First-principles data

Ni$_3$Mo$_2$N$_4$ (nickel molybdenum nitride) (No. 166) by r2SCAN meta-GGA -> density 8.12 g/cm³, energy relative to competing phases 119 meV/atom, cohesive energy of the solid 5.10 eV per atom, density of states at the Fermi level 0.13 per eV per atom
Mn1 O7 Ru1 S1 (No. 2) by HSE06+D3 -> theoretical lowest direct bandgap 1.17 eV, density 3.59 g/cm³
La$_2$V$_2$Ge$_3$ (lanthanum vanadium germanide) (No. 63) by r2SCAN meta-GGA -> volume per atom 21.7 A^3/atom
LaCoC (lanthanum cobalt carbide) (No. 131) by linear response in PBEsol -> dimensionless e-ph coupling constant 0.30
Al1 O4 P1 (No. 4) by r2SCAN meta-GGA -> theoretical bandgap 4.85 eV [expt.: Al1 O4 P1 (phase not stated): optical gap = 8.1 eV]
AgRuO$_3$ (silver ruthenium oxide) (No. 148) by r2SCAN meta-GGA -> theoretical lowest direct bandgap 0.60 eV
YAu$_3$S$_3$ (yttrium gold sulfide) (No. 49) by r²SCAN+rVV10 -> E$_f$ -0.80 eV per atom
W$_2$MoN$_3$ (tungsten molybdenum nitride) (No. 189) by r2SCAN meta-GGA -> volume per atom 10.2 A^3/atom
Cd$_2$Sn$_3$S$_4$ (cadmium tin sulfide) (No. 166) by r2SCAN meta-GGA -> E$_f$ -0.16 eV per atom
Ti$_3$Si (titanium silicide) (No. 223), double counting: fixed, bands: pbesol, kelvin: 600 by PBEsol+DMFT at 600 K with a fixed double counting, paramagnetic -> DMFT spectral gap in the paramagnetic state 0.0 eV, correlation-induced mass enhancement calculated with DMFT 1.25, DMFT Sommerfeld coefficient C$_{el}$/T per formula unit 17.4 mJ/(mol K²), maximum persistent local moment μ$_{loc}$ (one Cartesian component, paramagnetic DMFT) 0.25 Bohr magnetons, largest unscreened (instantaneous) local moment along one axis within DMFT 1.67 Bohr magnetons
ZrNb$_2$O$_5$ (zirconium niobium oxide) (No. 2), treated as non-magnetic by r2SCAN meta-GGA -> density 5.86 g/cm³, cohesive energy of the solid 7.03 eV per atom, density of states at the Fermi level 0.177 per eV per atom
SrCu$_3$O$_4$ (strontium copper oxide) (No. 65) by r²SCAN+U (remark: with a gain too small to trust) -> spin-spiral period 7 Å, deviation from collinearity of the nearest mutually rotated spins in the spin spiral 88 degrees, spin rotation per unit length along the spiral propagation direction 538 ° per nm
ScNi2B2C (I4/mmm) by r2SCAN meta-GGA -> density 5.43 g/cm³, energy relative to competing phases -4 meV/atom, cohesive energy of the solid 6.07 eV per atom, density of states at the Fermi level 0.54 per eV per atom
Cd1 Ge1 Hg1 P4 Si1 (No. 82), (103) slab by r²SCAN+rVV10 (remark: may be polar) -> surface energy per unit area 0.94 J/m2
LaRhAl$_4$Si$_2$ (lanthanum rhodium aluminum silicide) (No. 107) by r2SCAN meta-GGA -> density 4.61 g/cm³, energy relative to competing phases 96 meV/atom, cohesive energy of the solid 4.72 eV per atom, density of states at the Fermi level 0.26 per eV per atom
Nb$_5$Co$_4$Ge (niobium cobalt germanide) (No. 8) by r2SCAN meta-GGA (remark: the magnetic order is undecided) -> total magnetic moment per atom 0.33 Bohr magnetons per atom
CoGaSn$_2$Sb$_3$ (cobalt gallium tin antimonide) (No. 166) by r²SCAN+rVV10 -> theoretical bandgap 0.00 eV
Se2 Te3 Zn5 (No. 5) by r²SCAN+rVV10 -> E$_f$ -0.64 eV per atom
Mn$_3$FeSi$_6$ (manganese iron silicide) (No. 27) by r2SCAN meta-GGA -> E$_f$ -0.12 eV per atom
intermetallic MgMn$_2$Al (No. 225) by r2SCAN meta-GGA -> modulus of rigidity (G) 51 GPa, E-modulus 124 GPa
Au1 Ge1 Nb1 O5 (No. 14) by r2SCAN meta-GGA -> E$_f$ -1.90 eV per atom
Mn$_3$PdF$_8$ (manganese palladium fluoride) (No. 65) by r²SCAN+U -> modulus of rigidity (G) 26 GPa, E-modulus 73 GPa
MoCrSi (molybdenum chromium silicide) (No. 62) by r2SCAN meta-GGA -> modulus of rigidity (G) 97 GPa, E-modulus 249 GPa
BiAuSc$_2$O$_6$ (bismuth gold scandium oxide) (No. 44) by r²SCAN+rVV10 -> density 7.90 g/cm³, energy relative to competing phases 25 meV/atom, cohesive energy of the solid 5.52 eV per atom
ZrGe (zirconium germanide) (No. 63), treated as non-magnetic by r2SCAN meta-GGA -> E$_f$ -0.86 eV per atom
intermetallic Ni$_2$Pd$_2$PtAg (No. 123) by r2SCAN meta-GGA -> density 12.51 g/cm³, cohesive energy of the solid 4.39 eV per atom, density of states at the Fermi level 0.86 per eV per atom
Cu1 Ir2 Mg1 Y1 Zn1 (No. 8) by the RPA on the bulk modulus (on r²SCAN's orbitals) -> RPA bulk modulus 146 GPa
HfGe$_4$ (hafnium germanide) (No. 51), treated as non-magnetic by r²SCAN+rVV10 -> theoretical bandgap 0.00 eV
CoRh$_3$O$_6$ (cobalt rhodium oxide) (No. 160) by r²SCAN+U -> theoretical bandgap 0.00 eV
Ag2 O5 Si1 (No. 88) by r2SCAN meta-GGA -> total magnetic moment per atom 0.00 Bohr magnetons per atom
B1 N2 O3 Y3 (No. 187) by HSE06 hybrid DFT -> theoretical lowest direct bandgap 3.98 eV
Sb1 Te3 (No. 63) by r²SCAN+rVV10 -> total magnetic moment per atom 0.00 Bohr magnetons per atom